Relaxed structures from a DFT study of Si on Ge's site at the Lomer edge dislocation in Ge (Fd-3m)

They can include metastable forms and reference structures, such as a clean host or a free molecule. Learned potentials proposed many of the starting structures, and made any amorphous part.

The defect in the dipole's cell (Ge559Si, charge -2), relaxed in r2SCAN:
560
Lattice="19.962 -20.1924 -2.0262 19.9653 20.1924 1.9898 0 0 16.0607" pbc="T T T"
Ge 20.053 -18.037 -0.017
Ge 22.157 -16.59 -0.02
Ge 18.175 -16.55 -0.015
Ge 20.496 -12.271 -0.016
Ge 24.511 -12.274 -0.021
Ge 16.589 -12.213 -0.013
Ge 12.653 -12.096 -0.016
Ge 10.643 -10.766 -0.011
Ge 14.659 -10.772 -0.016
Ge 18.564 -10.794 -0.014
Ge 22.508 -10.824 -0.018
Ge 26.578 -10.848 -0.024
Ge 8.648 -6.772 -0.007
Ge 12.648 -6.77 -0.011
Ge 16.527 -6.607 -0.013
Ge 20.407 -6.497 -0.016
Ge 24.437 -6.458 -0.021
Ge 28.559 -6.31 -0.025
Ge 32.654 -6.307 -0.03
Ge 10.647 -5.475 -0.009
Ge 6.782 -5.264 -0.007
Ge 14.514 -5.263 -0.011
Ge 18.37 -5.061 -0.014
Ge 22.348 -5.038 -0.018
Ge 26.404 -4.957 -0.022
Ge 34.81 -4.955 -0.033
Ge 30.606 -4.773 -0.028
Ge 9.403 -1.309 -0.008
Ge 11.898 -1.307 -0.009
Ge 5.635 -0.823 -0.004
Ge 15.665 -0.823 -0.013
Ge 19.688 -0.752 -0.017
Ge 1.605 -0.748 0
Ge 23.715 -0.699 -0.018
Ge 37.494 -0.694 -0.036
Ge 27.819 -0.551 -0.028
Ge 33.387 -0.549 -0.033
Ge 19.684 -19.443 1.99
Ge 22.342 -15.157 1.989
Ge 18.361 -15.132 1.993
Ge 20.4 -13.698 1.991
Ge 24.434 -13.739 1.986
Ge 16.52 -13.585 1.995
Ge 10.646 -9.428 1.998
Ge 14.663 -9.428 1.993
Ge 18.566 -9.399 1.993
Ge 22.51 -9.372 1.99
Ge 26.578 -9.347 1.984
Ge 30.607 -9.335 1.98
Ge 8.631 -8.105 2
Ge 12.659 -8.104 1.996
Ge 16.59 -7.982 1.993
Ge 20.499 -7.924 1.992
Ge 24.512 -7.922 1.987
Ge 28.587 -7.824 1.982
Ge 10.649 -4.172 1.999
Ge 6.871 -3.901 2.001
Ge 14.431 -3.899 1.997
Ge 18.187 -3.644 1.993
Ge 22.163 -3.608 1.989
Ge 26.265 -3.497 1.984
Ge 34.947 -3.491 1.974
Ge 30.604 -3.237 1.979
Ge 8.876 -2.598 2
Ge 12.424 -2.599 1.998
Ge 5.188 -2.22 2.003
Ge 16.115 -2.218 1.995
Ge 20.063 -2.154 1.991
Ge 24.072 -2.11 1.99
Ge 37.144 -2.11 1.971
Ge 28.233 -1.965 1.981
Ge 32.974 -1.965 1.975
Ge 8.279 1.971 2.002
Ge 13.021 1.971 1.996
Ge 4.11 2.112 2.008
Ge 17.181 2.113 1.989
Ge 21.189 2.155 1.989
Ge 25.138 2.22 1.985
Ge 36.066 2.221 1.976
Ge 28.83 2.6 1.981
Ge 32.378 2.599 1.979
Ge 10.65 3.242 1.999
Ge 6.306 3.496 2.004
Ge 14.99 3.501 1.994
Ge 19.09 3.609 1.991
Ge 23.065 3.644 1.987
Ge 26.822 3.9 1.982
Ge 34.383 3.902 1.978
Ge 30.604 4.173 1.97
Ge 8.626 7.825 2.001
Ge 12.667 7.828 1.997
Ge 16.741 7.924 1.992
Ge 20.754 7.925 1.987
Ge 24.661 7.98 1.985
Ge 28.599 8.095 1.977
Ge 10.646 9.338 1.999
Ge 14.676 9.35 1.996
Ge 18.744 9.374 1.99
Ge 22.688 9.4 1.986
Ge 26.592 9.419 1.98
Ge 24.734 13.585 1.985
Ge 16.82 13.741 1.993
Ge 20.854 13.7 1.989
Ge 22.893 15.133 1.987
Ge 18.912 15.159 1.991
Ge 20.053 -18.037 3.998
Ge 22.157 -16.59 3.996
Ge 18.175 -16.55 4
Ge 20.497 -12.271 3.999
Ge 24.511 -12.273 3.994
Ge 16.589 -12.213 4.002
Ge 12.657 -12.089 4.004
Ge 10.643 -10.766 4.006
Ge 14.662 -10.767 4.003
Ge 18.564 -10.795 4.001
Ge 22.509 -10.824 3.997
Ge 26.578 -10.848 3.991
Ge 8.648 -6.773 4.008
Ge 12.648 -6.771 4.004
Ge 16.526 -6.61 4.003
Ge 20.407 -6.497 3.999
Ge 24.437 -6.458 3.994
Ge 28.559 -6.31 3.99
Ge 32.654 -6.307 3.985
Ge 10.647 -5.476 4.006
Ge 6.783 -5.265 4.008
Ge 14.514 -5.264 4.004
Ge 18.368 -5.063 4.001
Ge 22.348 -5.038 3.997
Ge 26.405 -4.956 3.993
Ge 34.81 -4.954 3.982
Ge 30.606 -4.773 3.987
Ge 9.403 -1.309 4.007
Ge 11.898 -1.307 4.006
Ge 5.636 -0.823 4.012
Ge 15.665 -0.823 4.002
Ge 19.688 -0.752 3.998
Ge 1.605 -0.748 4.015
Ge 23.715 -0.699 3.997
Ge 37.494 -0.694 3.979
Ge 27.818 -0.555 3.99
Ge 33.387 -0.553 3.985
Ge 7.866 0.556 4.01
Ge 13.436 0.558 4.004
Ge 3.76 0.696 4.015
Ge 17.538 0.701 3.998
Ge 21.564 0.753 3.996
Ge 25.588 0.824 3.993
Ge 35.619 0.825 3.983
Ge 29.356 1.31 3.989
Ge 31.85 1.311 3.987
Ge 10.648 4.777 4.007
Ge 6.443 4.958 4.012
Ge 14.849 4.96 4.001
Ge 18.904 5.04 3.998
Ge 22.883 5.061 3.994
Ge 26.739 5.263 3.99
Ge 34.472 5.264 3.986
Ge 30.607 5.473 3.983
Ge 8.6 6.31 4.009
Ge 12.695 6.314 4.005
Ge 16.817 6.461 4.001
Ge 20.846 6.498 3.996
Ge 24.725 6.607 3.992
Ge 28.606 6.769 3.989
Ge 32.605 6.771 3.986
Ge 18.745 10.826 3.998
Ge 22.69 10.796 3.994
Ge 26.593 10.762 3.989
Ge 14.676 10.851 4.003
Ge 24.667 12.21 3.991
Ge 16.743 12.276 4
Ge 20.758 12.272 3.995
Ge 12.666 12.37 4.004
Ge 19.097 16.592 3.999
Ge 23.08 16.55 3.995
Ge 21.201 18.038 3.997
Ge 19.684 -19.443 6.005
Ge 22.342 -15.157 6.004
Ge 18.361 -15.132 6.008
Ge 20.4 -13.698 6.006
Ge 24.434 -13.739 6.001
Ge 16.52 -13.585 6.01
Ge 10.646 -9.428 6.014
Ge 14.663 -9.429 6.013
Ge 18.566 -9.399 6.008
Ge 22.51 -9.372 6.005
Ge 26.578 -9.347 5.999
Ge 30.607 -9.334 5.996
Ge 8.631 -8.105 6.016
Ge 12.659 -8.103 6.012
Ge 16.59 -7.982 6.011
Ge 20.499 -7.924 6.007
Ge 24.513 -7.921 6.002
Ge 28.587 -7.824 5.998
Ge 10.65 -4.172 6.014
Ge 6.871 -3.901 6.016
Ge 14.431 -3.899 6.011
Ge 18.187 -3.644 6.007
Ge 22.163 -3.608 6.004
Ge 26.264 -3.498 6.001
Ge 34.948 -3.493 5.991
Ge 30.604 -3.239 5.995
Ge 8.876 -2.598 6.014
Ge 12.424 -2.599 6.013
Ge 5.188 -2.22 6.018
Ge 16.115 -2.218 6.01
Ge 20.063 -2.154 6.006
Ge 24.072 -2.111 6.005
Ge 37.144 -2.11 5.987
Ge 28.232 -1.968 5.998
Ge 32.975 -1.968 5.992
Ge 8.279 1.971 6.018
Ge 13.021 1.971 6.011
Ge 4.11 2.112 6.023
Ge 17.181 2.113 6.005
Ge 21.189 2.155 6.004
Ge 25.138 2.219 6
Ge 36.066 2.221 5.991
Ge 28.829 2.6 5.996
Ge 32.378 2.599 5.995
Ge 10.65 3.242 6.014
Ge 6.306 3.496 6.019
Ge 14.989 3.501 6.009
Ge 19.09 3.609 6.006
Ge 23.065 3.644 6.002
Ge 26.822 3.9 5.998
Ge 34.383 3.902 5.994
Ge 30.604 4.173 5.996
Ge 8.626 7.826 6.016
Ge 12.667 7.828 6.012
Ge 16.741 7.924 6.008
Ge 20.754 7.925 6.003
Ge 24.661 7.979 6
Ge 28.595 8.102 5.997
Ge 10.646 9.338 6.014
Ge 14.675 9.35 6.011
Ge 18.743 9.374 6.005
Ge 22.687 9.4 6.001
Ge 26.588 9.423 5.999
Ge 24.736 13.582 6
Ge 16.82 13.742 6.008
Ge 20.854 13.7 6.004
Ge 22.895 15.131 6.002
Ge 18.912 15.159 6.006
Ge 20.053 -18.037 8.013
Ge 22.157 -16.59 8.011
Ge 18.175 -16.55 8.015
Ge 20.496 -12.271 8.015
Ge 24.511 -12.273 8.01
Ge 16.589 -12.213 8.017
Ge 12.653 -12.096 8.025
Ge 10.643 -10.766 8.022
Ge 14.659 -10.772 8.022
Ge 18.564 -10.794 8.016
Ge 22.508 -10.824 8.012
Ge 26.578 -10.848 8.007
Ge 8.648 -6.772 8.023
Ge 12.648 -6.77 8.02
Ge 16.527 -6.607 8.017
Ge 20.407 -6.497 8.014
Ge 24.437 -6.458 8.01
Ge 28.559 -6.31 8.006
Ge 32.653 -6.307 8.001
Ge 10.647 -5.475 8.021
Ge 6.782 -5.264 8.024
Ge 14.514 -5.263 8.019
Ge 18.37 -5.061 8.016
Ge 22.349 -5.038 8.012
Ge 26.405 -4.956 8.009
Ge 34.81 -4.954 7.998
Ge 30.606 -4.773 8.003
Ge 9.403 -1.309 8.022
Ge 11.898 -1.307 8.021
Ge 5.635 -0.823 8.027
Ge 15.665 -0.823 8.017
Ge 19.688 -0.752 8.013
Ge 1.605 -0.748 8.03
Ge 23.715 -0.699 8.012
Ge 37.494 -0.694 7.995
Ge 27.818 -0.555 8.006
Ge 33.387 -0.553 8
Ge 7.866 0.556 8.025
Ge 13.436 0.558 8.019
Ge 3.76 0.695 8.03
Ge 17.538 0.701 8.012
Ge 21.564 0.753 8.012
Ge 25.588 0.824 8.008
Ge 35.619 0.825 7.998
Ge 29.356 1.31 8.004
Ge 31.85 1.311 8.002
Ge 10.648 4.777 8.022
Ge 6.443 4.958 8.027
Ge 14.849 4.96 8.016
Ge 18.904 5.04 8.013
Ge 22.883 5.061 8.009
Ge 26.739 5.263 8.006
Ge 34.472 5.264 8.002
Ge 30.606 5.474 8.008
Ge 8.6 6.31 8.024
Ge 12.695 6.314 8.02
Ge 16.817 6.461 8.016
Ge 20.846 6.498 8.011
Ge 24.725 6.607 8.007
Ge 28.606 6.769 8.006
Ge 32.605 6.771 8.002
Ge 18.745 10.826 8.013
Ge 22.69 10.796 8.009
Ge 26.593 10.762 8.009
Ge 14.676 10.851 8.018
Ge 24.667 12.21 8.009
Ge 16.742 12.277 8.016
Ge 20.757 12.273 8.011
Ge 12.666 12.371 8.02
Ge 19.097 16.592 8.014
Ge 23.08 16.55 8.01
Ge 21.201 18.038 8.012
Ge 19.684 -19.443 10.02
Ge 22.342 -15.157 10.019
Ge 18.361 -15.133 10.023
Ge 20.4 -13.699 10.021
Ge 24.434 -13.739 10.017
Ge 16.521 -13.584 10.025
Ge 10.646 -9.427 10.029
Ge 14.665 -9.425 10.026
Ge 18.566 -9.399 10.024
Ge 22.51 -9.372 10.02
Ge 26.578 -9.347 10.014
Ge 30.607 -9.335 10.011
Ge 8.63 -8.104 10.031
Ge 12.659 -8.103 10.027
Ge 16.592 -7.98 10.025
Ge 20.5 -7.924 10.022
Ge 24.512 -7.922 10.018
Ge 28.587 -7.824 10.013
Ge 10.649 -4.172 10.029
Ge 6.871 -3.901 10.031
Ge 14.431 -3.899 10.027
Ge 18.187 -3.644 10.023
Ge 22.163 -3.608 10.019
Ge 26.265 -3.497 10.017
Ge 34.946 -3.491 10.007
Ge 30.604 -3.237 10.011
Ge 8.876 -2.597 10.03
Ge 12.424 -2.598 10.028
Ge 5.188 -2.219 10.034
Ge 16.115 -2.218 10.025
Ge 20.064 -2.154 10.021
Ge 24.072 -2.111 10.021
Ge 37.144 -2.11 10.002
Ge 28.233 -1.965 10.016
Ge 32.974 -1.965 10.009
Ge 8.279 1.971 10.033
Ge 13.021 1.971 10.027
Ge 4.11 2.112 10.038
Ge 17.181 2.112 10.02
Ge 21.189 2.154 10.019
Ge 25.138 2.22 10.015
Ge 36.066 2.221 10.006
Ge 28.83 2.6 10.012
Ge 32.377 2.599 10.01
Ge 10.65 3.242 10.03
Ge 6.306 3.496 10.034
Ge 14.989 3.501 10.024
Ge 19.09 3.609 10.021
Ge 23.065 3.644 10.017
Ge 26.822 3.9 10.014
Ge 34.383 3.902 10.01
Ge 30.604 4.174 10.021
Ge 8.626 7.825 10.032
Ge 12.667 7.828 10.027
Ge 16.741 7.924 10.023
Ge 20.754 7.925 10.018
Ge 24.661 7.98 10.015
Ge 28.599 8.095 10.018
Ge 10.646 9.338 10.029
Ge 14.676 9.35 10.026
Ge 18.743 9.374 10.02
Ge 22.687 9.4 10.016
Ge 26.592 9.419 10.018
Ge 24.734 13.585 10.015
Ge 16.819 13.742 10.024
Ge 20.853 13.7 10.019
Ge 22.893 15.133 10.017
Ge 18.912 15.159 10.021
Ge 20.05 -18.037 12.028
Ge 18.171 -16.55 12.03
Ge 22.155 -16.59 12.026
Ge 20.497 -12.271 12.03
Ge 24.511 -12.274 12.025
Ge 16.59 -12.212 12.033
Ge 12.658 -12.089 12.034
Ge 10.642 -10.766 12.036
Ge 14.663 -10.766 12.033
Ge 18.564 -10.794 12.031
Ge 22.509 -10.824 12.027
Ge 26.578 -10.848 12.022
Ge 8.648 -6.771 12.038
Ge 12.648 -6.77 12.034
Ge 16.527 -6.607 12.033
Ge 20.407 -6.497 12.029
Ge 24.437 -6.458 12.024
Ge 28.559 -6.31 12.02
Ge 32.654 -6.307 12.016
Ge 10.647 -5.475 12.037
Ge 6.782 -5.264 12.039
Ge 14.514 -5.263 12.034
Ge 18.37 -5.061 12.031
Ge 22.348 -5.038 12.027
Ge 26.404 -4.957 12.024
Ge 34.81 -4.955 12.013
Ge 30.606 -4.773 12.018
Ge 9.403 -1.308 12.037
Ge 11.898 -1.307 12.036
Ge 5.635 -0.823 12.042
Ge 15.665 -0.823 12.032
Ge 19.689 -0.752 12.029
Ge 1.605 -0.748 12.045
Ge 23.715 -0.699 12.028
Ge 37.494 -0.694 12.01
Ge 27.819 -0.551 12.024
Ge 33.387 -0.549 12.018
Ge 7.866 0.556 12.04
Ge 13.436 0.558 12.034
Ge 3.759 0.696 12.046
Ge 17.538 0.701 12.028
Ge 21.565 0.753 12.027
Ge 25.588 0.824 12.023
Ge 35.618 0.825 12.013
Ge 29.356 1.315 12.022
Ge 31.849 1.316 12.021
Ge 10.648 4.777 12.037
Ge 6.443 4.957 12.043
Ge 14.85 4.96 12.031
Ge 18.905 5.039 12.028
Ge 22.883 5.061 12.024
Ge 26.738 5.265 12.021
Ge 34.473 5.266 12.017
Ge 8.6 6.31 12.04
Ge 12.695 6.314 12.035
Ge 16.817 6.461 12.031
Ge 20.846 6.498 12.026
Ge 24.724 6.608 12.022
Ge 28.613 6.761 12.026
Ge 32.598 6.762 12.023
Ge 18.745 10.826 12.028
Ge 22.689 10.796 12.024
Ge 26.591 10.766 12.022
Ge 14.676 10.851 12.034
Ge 24.665 12.213 12.022
Ge 16.743 12.276 12.031
Ge 20.757 12.273 12.026
Ge 12.666 12.37 12.035
Ge 19.097 16.592 12.029
Ge 23.079 16.551 12.025
Ge 21.201 18.038 12.027
Ge 30.606 5.446 12.054
Ge 19.684 -19.444 14.036
Ge 22.342 -15.157 14.034
Ge 18.361 -15.133 14.038
Ge 20.4 -13.699 14.036
Ge 24.434 -13.739 14.032
Ge 16.52 -13.584 14.04
Ge 10.646 -9.427 14.043
Ge 14.665 -9.425 14.041
Ge 18.566 -9.399 14.039
Ge 22.51 -9.372 14.035
Ge 26.578 -9.347 14.029
Ge 30.607 -9.335 14.026
Ge 8.63 -8.104 14.046
Ge 12.659 -8.103 14.042
Ge 16.592 -7.98 14.04
Ge 20.5 -7.924 14.038
Ge 24.512 -7.922 14.033
Ge 28.587 -7.824 14.028
Ge 10.649 -4.172 14.044
Ge 6.871 -3.901 14.046
Ge 14.431 -3.899 14.042
Ge 18.187 -3.644 14.038
Ge 22.163 -3.608 14.034
Ge 26.264 -3.499 14.031
Ge 34.947 -3.493 14.021
Ge 30.604 -3.238 14.026
Ge 8.876 -2.597 14.045
Ge 12.424 -2.598 14.044
Ge 5.188 -2.219 14.049
Ge 16.115 -2.218 14.04
Ge 20.064 -2.154 14.036
Ge 24.072 -2.111 14.036
Ge 37.144 -2.11 14.017
Ge 28.232 -1.968 14.029
Ge 32.975 -1.968 14.023
Ge 8.279 1.971 14.048
Ge 13.022 1.971 14.042
Ge 17.183 2.112 14.035
Ge 21.193 2.155 14.034
Ge 25.145 2.219 14.03
Ge 36.06 2.221 14.022
Ge 28.852 2.627 14.027
Ge 32.357 2.625 14.025
Ge 10.65 3.242 14.045
Ge 6.305 3.496 14.05
Ge 14.99 3.501 14.039
Ge 19.093 3.609 14.036
Ge 23.07 3.644 14.032
Ge 26.827 3.902 14.028
Ge 34.379 3.904 14.024
Si 30.605 4.157 14.026
Ge 8.626 7.825 14.047
Ge 12.667 7.828 14.042
Ge 16.741 7.924 14.038
Ge 20.753 7.925 14.033
Ge 24.66 7.98 14.03
Ge 28.593 8.102 14.028
Ge 10.646 9.338 14.045
Ge 14.675 9.35 14.041
Ge 18.743 9.374 14.035
Ge 22.687 9.4 14.032
Ge 26.587 9.424 14.029
Ge 24.734 13.585 14.03
Ge 16.82 13.741 14.039
Ge 20.854 13.7 14.034
Ge 22.893 15.133 14.032
Ge 18.912 15.159 14.036
Ge 4.109 2.112 14.054
Ge 13.436 0.558 16.05
Ge 17.538 0.701 16.043
Ge 21.565 0.752 16.042
Ge 25.588 0.824 16.038
Ge 35.618 0.825 16.029
Ge 29.356 1.315 16.031
Ge 31.849 1.316 16.03
Ge 14.85 4.96 16.047
Ge 18.905 5.039 16.043
Ge 22.883 5.061 16.039
Ge 26.738 5.265 16.035
Ge 34.473 5.266 16.031
Ge 30.607 5.446 15.997
Ge 12.695 6.313 16.05
Ge 16.817 6.461 16.046
Ge 20.846 6.498 16.041
Ge 24.724 6.608 16.038
Ge 28.613 6.761 16.029
Ge 32.598 6.763 16.026
Ge 18.745 10.826 16.043
Ge 22.69 10.796 16.039
Ge 26.591 10.765 16.037
Ge 14.676 10.851 16.049
Ge 24.665 12.213 16.038
Ge 16.743 12.276 16.046
Ge 20.757 12.273 16.041
Ge 12.666 12.37 16.05
Ge 19.097 16.592 16.045
Ge 23.079 16.551 16.04
Ge 21.201 18.038 16.042
Ge 7.866 0.556 16.055
Ge 3.76 0.695 16.061
Ge 10.648 4.777 16.052
Ge 6.443 4.957 16.058
Ge 8.6 6.31 16.055
